First-principles data

| formula | space group | functional | remark | mixing energy relative to GaAlP$_{2}$ and GaInP$_{2}$ in the Pm structure [meV/atom] |
|---|---|---|---|---|
| Ga4AlIn3P8 | Pm | hybrid DFT (HSE06) | doubtful: it includes the strain energy of another functional's geometry | 1.950 |